Computed values

Hf0.75Zr0.25O2 with the monoclinic P21/c structure, Ca acceptors on 6.25% of the cation sublattice, O-site vacancies (3.12%) providing charge compensation, fully relaxed Hf23Zr7Ca2O62 supercell, one special quasi-random structure / r²SCAN (remark: not checked against measurements) / theoretical band gap (counting any defect levels): 4.23 eV
cubic Ge [Fd-3m, #227], substitutional Pb on the Ge site at a perfect screw dislocation, Burgers vector 1/2⟨110⟩, line along ⟨110⟩, core structure: glide set, reconstructed with a double period, one defect per 16.1 Å of line / r²SCAN (remark: this method missed its lab check in Si; the clean core has a lower form, which was corrected for; the clean dislocation would itself be charged) / dislocation binding energy of the defect with charge 0, positive if attractive: 0.34 eV
gas-phase proton-transfer reaction AlH2(CH3) + H2 → AlH3 + CH4 / CCSD(T)//ωB97X-D3(BJ) (remark: the same calculation in ωB97M-V missed its lab check on activation energies) / singlet TS enthalpy relative to isolated reactants (T = 298 K): 114.7 kJ mol⁻¹
bare Ta(110), reaction InMe3 → InMe2* + Me* (dissociative adsorption), 1.23 nm² cell / RPBE//r²SCAN+rVV10 (remark: not checked against measurements) / ΔE_ads before reaction (negative if bound): -0.92 eV / reaction energy from separated reactants to product: -1.81 eV / E(product, best site found) − E(separated reactants): -1.97 eV
dissociation of Mo(NH2)(HI)I2* into Mo(NH2)I2* and HI* on Mo/N-terminated β-Mo2N(001) / harmonic transition-state theory on r²SCAN+rVV10//rev-vdW-DF2 (remark: the same calculation in rev-vdW-DF2 missed its lab check on barriers; close to its periodic image, so may depend on the cell's size) / base-10 logarithm of the forward reaction rate constant in s⁻¹ at 200 °C: 9.2 / base-10 logarithm of the forward reaction rate constant in s⁻¹ at 300 °C: 9.9 / base-10 logarithm of the forward reaction rate constant in s⁻¹ at 400 °C: 10.4
hydrogen interstitial (H_i) in a-In-Si-Zn-O with In:Si:Zn = 3:1:2, 145-atom supercell, sample 1 / r²SCAN (remark: a learned potential made the glass; not checked against measurements) / mean energy over all O sites relative to the most stable form found, charge +1: 0.99 eV / SD of the energy over all O sites, q = +1: 0.48 eV
tetragonal zinc tin oxide Zn2SnO4 [P4_122, #91], Ir substituting for Zn (Ir_Zn), at the 4a Wyckoff position with 6 O nearest neighbours, average distance 2.13 Å / HSE / upper limit of the stable charge-state range: 3 e / lowest stable charge state: 0.00 e
gaseous InMe3(NCMe), name: (acetonitrile)trimethylindium / binary-encounter-Bethe (BEB) theory on Hartree-Fock orbitals with an ωB97M-V threshold (remark: this method missed its lab check) / total electron-impact ionization cross section at the peak: 20.1 Å²
Ga vacancy near the interface of SiO2 on the polar faces of GaN, 1.2 Å into the GaN from interface 2 (N-face (000-1) GaN against SiO2), site bonded to 4 N / HSE (remark: one site in one model; a metastable level; the defect moves or rebonds away from this site; not converged with the cell's size; an unsure charge correction; this method missed its lab check) / -2/-3 CTL relative to the GaN VBM: 2.01 eV / E_CBM(GaN) − ε(-2/-3): 1.20 eV / thermodynamic transition level ε(-2/-3) relative to the valence band maximum of amorphous SiO2: 3.07 eV / Ec − E(-2/-3), amorphous SiO2: 4.40 eV
hexagonal La2O3 [P-3m1], N on O's site, charge -1, at a 4-fold site of O, C3v symmetry / HSE06 at r²SCAN's lattice / mean N–La distance (defect N to 4 La neighbours): 2.336 Å
reaction Ni(Me-amd)2(g) + Si2H6(g) → NiSi2(s) + 2 HMe-amd(g) + 2 H2(g), HMe-amd: N,N'-dimethylacetamidine, Me-amd: N,N'-dimethylacetamidinate / rev-vdW-DF2 (remark: this method missed its lab check, putting depositions too far uphill) / reaction energy (electronic): -2.89 eV / Gibbs free energy change at 200 °C for gaseous reactants and products each at 1 bar: -3.81 eV / Gibbs free energy change at 300 °C for gaseous reactants and products each at 1 bar: -4.02 eV / Gibbs free energy change at 400 °C for gaseous reactants and products each at 1 bar: -4.23 eV
substrate-free 1L 2H-WSe2 with one Zn adatom / r²SCAN+rVV10 (remark: such values missed their lab check) / (+1/0) thermodynamic transition level above the valence band edge: -0.30 eV / donor ionization energy (+1/0): 2.00 eV / ε(+1/0) vs. vacuum: -5.65 eV
cubic ordered Mg0.75Cd0.25Te [P-43m, #215], Ga substituting for Mg (Ga_Mg), ordered phase of the alloy / DD-RSH-CAM (remark: this method missed its lab check) / upper limit of the stable charge-state range: 1 e / lowest stable charge state: -1 e
aqueous-phase oxidation of In(OH)2(H2O)-AsH2 (a model cluster for InAs) with H2O2 at the In-As bond, 1 explicit waters beyond the reactants, c(etchant) = 1 mol/L, multistep oxidation / r²SCAN-D4/SMD//B3LYP-D4 (remark: this method missed its lab check; includes the metal's uptake of water; the metal may hold too few waters) / Gibbs free energy of association of the separated reactants into the reactant complex at 25 °C: -14.4 kJ mol⁻¹ / ΔG_rel of the first saddle point vs. separated reactants, new As-O bond with O-O breaking, 25 °C: 58.9 kJ mol⁻¹ / ΔG_rel of the first intermediate vs. separated reactants, oxidant dissociated, bond still intact, metal without any new group except water, 25 °C: -256.3 kJ mol⁻¹ / Gibbs free energy of TS2 (In–O bond formation) relative to the separated reactants at 25 °C: -243.8 kJ mol⁻¹ / Gibbs energy of the second intermediate relative to the separated reactants (with the bond whole and a new group other than water on the metal after the oxidant has split, 25 °C): -247.9 kJ/mol / Gibbs free energy of TS3 (In-As bond cleavage) relative to the separated reactants at 25 °C: -244.1 kJ mol⁻¹
2×1-reconstructed Si(100) slab with both atoms of every dimer singly Cl-terminated, F atom (bonded to Si of the surface; one of 3 alike) of reacted ClF3 (split into Cl (on Si) and 3 × F (on Si)), θ = 0.85 nm⁻² / r²SCAN ΔSCF on r²SCAN+rVV10 geometries (remark: not checked against measurements; other products may be lower) / F 1s BE shift from the 3-atom average of F bonded to Cl in gas-phase ClF3: -1.38 eV / initial-state part of the F 1s BE shift, referenced to F bonded to Cl in gaseous ClF3, mean over 3 such atoms: -0.38 eV / fluorine 1s shift, final-state (screening) part, relative to F bonded to Cl in gaseous ClF3, averaged over 3 such atoms: -1.00 eV
bare monoclinic-phase HfO2 (-111) substrate, N atom (in C6H18N3Zr; bonded to 2 C and Zr, and to Hf of the surface; one of 2 alike) of the adsorbed product of the step Zr(NMe2)4 → Zr(NMe2)3* + NMe2*, θ = 0.76 nm⁻² / HSE06 ΔSCF on r²SCAN+rVV10 geometries (remark: not checked against measurements; the product may have lower forms) / N 1s binding energy shift with respect to N bound to 2 C and one Zr in gas-phase TDMAZr: 0.51 eV
amorphous indium gallium zinc oxide with an atomic ratio of In:Ga:Zn = 1:2:1, O atom (bonded to 2 In, 1 Ga and 1 Zn; 3.45 Å from the defect) at interstitial H (charge +1; as a hydroxyl; nearest metals Ga at 2.4 Å, Zn at 2.6 Å, Ga at 2.7 Å, Ga at 3.3 Å and In at 3.4 Å) / r²SCAN (remark: not checked against measurements; a learned potential made the glass; without the cell's charged background, about 0.2 eV higher per unit of positive charge; with the core hole its sign may differ) / initial-state O 1s core-level binding energy shift relative to the O average in the defect-free film: -0.03 eV / ΔEB(O 1s, initial state) with respect to the same site in the defect-free cell: 0.09 eV
tetragonal (P42/nmc) HfO2 with Ba on 3.12% of the cation sites and Ta on 6.25% of the cation sites, stress-free, one quasi-random Hf29Ta2BaO64 cell / DFT-LDA (remark: not checked against measurements; the tetragonal cell is distorted, and is tetragonal only on average) / average high-frequency dielectric constant ε∞: 5.26
unpassivated (110) face of rutile-structured SnO2, ordered monolayer of the carboxylic acid C12H22O2 (R-COOH → RCOO* + H*, R = undec-10-enyl, H* on a surface anion), surface density 3.11 molecules per nm², 2 in each cell / rev-vdW-DF2 (remark: this kind of calculation missed its lab check; sensitive to the slab's thickness; such tilts were far too large) / mean polar angle of the tail axes w.r.t. the surface normal: 55.5 degrees
4H-SiC [P63mc], vacancy of C next to a vacancy of Si, in its lowest form at each charge / HSE (remark: the spin is unsure; its two charges lie on unlike sites or axes; not checked against measurements) / (+1/0) charge transition level above the VBM at -1.5% hydrostatic volume change: 1.067 eV / (+1/0) charge transition level above the VBM at +1.5% hydrostatic volume change: 1.149 eV / (+1/0) charge transition level above the VBM at -2% biaxial strain in the (001) plane: 1.216 eV / (+1/0) charge transition level above the VBM at +2% biaxial strain in the (001) plane: 0.947 eV / (+1/0) charge transition level above the VBM at -1% strain under uniaxial stress along [100], most favorable defect orientation: 1.023 eV / (+1/0) charge transition level above the VBM at +1% strain under uniaxial stress along [100], most favorable defect orientation: 1.049 eV
hydroxylated MgO(111) surface with 13.1 bridging OH groups per nm², Cl atom (bonded to Zr; accepting an H bond from O; one of 4 alike) of intact adsorbed ZrCl4, θ = 1.09 nm⁻² / r²SCAN ΔSCF on r²SCAN+rVV10 geometries (remark: its lab check passed, but had no case like this) / Cl 2p3/2 core ionization energy (relative to the vacuum level of the surface with no adsorbate, calibrated using one experimental peak): 200.65 eV
tetragonal titanium nitride Ti2N [P4_2/mnm, #136], S bound to the N vacancy, S adjacent to 6 Ti / r²SCAN / QTAIM atomic charge q(S): -2.01 e / Bader atomic volume of sulfur: 19.2 Å³
InAlP2:Be (P-4m2, 12.5% of In sites, [Be] = 1.4×10²¹ cm⁻³), ordered-alloy model without spin-orbit coupling, periodic arrangement of neutral dopant atoms, undoped bulk r2SCAN cell dimensions / LAK on r²SCAN geometries (remark: the same calculation in HSE06 missed its lab check) / theoretical Eg(doped) − Eg(undoped), taken between host-like band edges: 0.016 eV
Ti5Si3 [P63/mcm], C trapped at a vacancy of Ti, the lowest of the inequivalent Ti sites, C next to 5 Ti / r²SCAN (remark: not checked against measurements; includes the vacancy's move to another kind of site; a site further from the vacancy may bind it more) / vacancy trapping energy of interstitial carbon neglecting zero-point energy (positive when trapping is favorable): -1.48 eV / Eb of interstitial C to the vacancy (with ZPE, Eb > 0 for attraction): -1.48 eV